Simulation summary

Crystal  Theory  Remark  Thermodynamic threshold (T = 0 K) [eV]
gas-phase dissociative ionization e⁻ + SiH(NHMe) → SiH + NHMe⁺ (rearranged) + 2 e⁻  r²SCAN-D4//ωB97X-D3(BJ)  not checked against measurements  10.31
H-loss channel forming PH(NH₂)⁻ in DEA to gaseous PH₂(NH₂)  r²SCAN-D4//ωB97X-D3(BJ)  not checked against measurements  2.60
the gas-phase dissociative ionization e⁻ + CH2BrI → CH2Br + I⁺ + 2 e⁻  CCSD(T)//ωB97X-D3(BJ)  -  12.36
gas-phase ion-pair formation e⁻ + SiCl2(OSiMe3) → SiCl2⁻ + OSiMe3⁺ (rearranged) + e⁻  ωB97M-V//ωB97X-D3(BJ)  not checked against measurements  8.59
gas-phase dipolar dissociation e⁻ + PS → P⁺ + S⁻ + e⁻  B2GP-PLYP-D3(BJ)//ωB97X-D3(BJ)  not checked against measurements  12.72
MoH₅⁺ (rearranged) + H + 2e⁻ channel in the electron ionization of gas-phase MoH₆  PBE0-D3(BJ)//ωB97X-D3(BJ)  not checked against measurements  9.93
dissociative electron attachment to gas-phase MoCl₅(SH) forming SH⁻ and MoCl₅  ωB97M-V//ωB97X-D3(BJ)  not checked against measurements; far from the other functionals  -1.82
dissociative electron capture by Si(NiPr₂) to form Si + NiPr₂⁻ in the gas phase  B2GP-PLYP-D3(BJ)//ωB97X-D3(BJ)  not checked against measurements  3.15